tetragonal HfRh8 (I4/mmm) by r2SCAN → hyperbolic bandwidth 0.00 eV, average imaginary part of the interband relative permittivity (800–2500 nm) 84